{"compound": "AlCaHSi(11-20) surface", "space_group": "No. 156", "system": "film 10.3 angstroms in thickness", "method": "HSE12", "electron affinity (EA) [eV]": 3.49}